Computed values

transition-state theory on HSE06-D3(BJ)//r2SCAN+rVV10 run on β-Si3N4(0001) surface terminated with 6.0 OH nm⁻² and 6.0 NH nm⁻², butanethiol adsorbed, 1.50 nm² cell (remark: not checked against measurements; the slab has a lower form) finished: Arrhenius parameter E_a of molecular desorption at 250 °C = 0.53 eV, log10 of the molecular desorption rate constant in s⁻¹ at 150 °C = 10.7, log10 of the molecular desorption rate constant in s⁻¹ at 250 °C = 11.9, log10 of the molecular desorption rate constant in s⁻¹ at 350 °C = 12.7
transition-state theory on optB88-vdW//r2SCAN+rVV10 run on a-SiO2 with a surface OH coverage of 4.1 per nm², benzoic acid adsorbed, 1.45 nm² cell (remark: not checked against measurements; one patch of a glass that a learned potential made; the slab has a lower form) finished: Arrhenius parameter E_a of molecular desorption at 250 °C = 1.53 eV, log10 of the molecular desorption rate constant in s⁻¹ at 150 °C = 1.0, log10 of the molecular desorption rate constant in s⁻¹ at 250 °C = 4.5, log10 of the molecular desorption rate constant in s⁻¹ at 350 °C = 6.8, log10 of the molecular desorption rate constant in s⁻¹ at 450 °C = 8.5
transition-state theory on rev-vdW-DF2//r2SCAN+rVV10 run on clean Ru(0001) surface, RuO4 adsorbed on a full inhibitor layer of HCOOH (bound by HCOOH → CHO2* + ½ H2; 7.6 per nm²), less one molecule per cell,, 1.57 nm² cell (remark: not checked against measurements; the inhibitors move aside, over an unknown barrier; with estimated vibrations) finished: Arrhenius parameter E_a of molecular desorption at 250 °C = 2.11 eV, log10 of the molecular desorption rate constant in s⁻¹ at 150 °C = -7.4, log10 of the molecular desorption rate constant in s⁻¹ at 250 °C = -2.6, log10 of the molecular desorption rate constant in s⁻¹ at 350 °C = 0.7
transition-state theory on r2SCAN+rVV10 run on a-Al2O3 with a surface OH coverage of 7.2 per nm², MoCl5 adsorbed on a full inhibitor layer of (dimethylamino)trimethylsilane (bound by SiMe3(NMe2) + H* → SiC3H9* + C2H7N; 2.7 per nm²), less one molecule per cell,, 1.11 nm² cell (remark: not checked against measurements; one patch of a glass that a learned potential made; the slab has a lower form; with estimated vibrations) finished: Arrhenius parameter E_a of molecular desorption at 400 °C = 1.45 eV, log10 of the prefactor of molecular desorption in s⁻¹ at 400 °C = 17.1, log10 of the molecular desorption rate constant in s⁻¹ at 250 °C = 3.1, log10 of the molecular desorption rate constant in s⁻¹ at 400 °C = 6.3, log10 of the molecular desorption rate constant in s⁻¹ at 550 °C = 8.2
transition-state theory on rev-vdW-DF2//r2SCAN+rVV10 run on clean W(110) surface, tricarbonyl(cycloheptatriene)molybdenum adsorbed on a full inhibitor layer of trimethoxy(propyl)silane (bound by Si(nPr)(OMe)3 → SiC5H13O2* + CH2O* + ½ H2; 2.0 per nm²), less one molecule per cell,, 1.48 nm² cell (remark: not checked against measurements; the adsorbed molecule has taken so much charge that it has all but reacted; the reference layer relaxed to a lower form; with estimated vibrations) finished: Arrhenius parameter E_a of molecular desorption at 250 °C = 5.19 eV, log10 of the molecular desorption rate constant in s⁻¹ at 150 °C = -40.2, log10 of the molecular desorption rate constant in s⁻¹ at 250 °C = -28.4, log10 of the molecular desorption rate constant in s⁻¹ at 350 °C = -20.4